First-principles data

compound, symmetry, case, method, mean transverse strain [%]
SnPtS4, P-3m1, +3% uniaxial strain along [1-100], r²SCAN+D3(BJ), -1.094
MgZnO2, P-6m2, +1.6% uniaxial strain along [1-100], DFT-r2SCAN, -0.625
Al5As4Sb, I-4m2, +0.5% uniaxial strain along [001], DFT-r2SCAN, -0.157
ScBiS3, R3c, -1.6% uniaxial strain along [1-100], DFT-HSE06, 0.558
Nb4Ni4SiGe3, I4mm, +0.75% uniaxial strain along [110], DFT-r2SCAN, -0.253
RbGeSbBr6, P312, -1% uniaxial strain along [0001], DFT-r2SCAN, 0.229
Li2Nb2Se3S, P3m1, -1.5% uniaxial strain along [11-20], DFT-HSE06, 0.333
Zr2PdAl3, R-3m, -1.5% uniaxial strain along [1-100], DFT-r2SCAN, 0.335
MoPdNi2Ge2, P4mm, -0.5% uniaxial strain along [001], DFT-r2SCAN, 0.206
SrCu2O2, I41/amd, +1.6% uniaxial strain along [110], DFT-r2SCAN, -0.480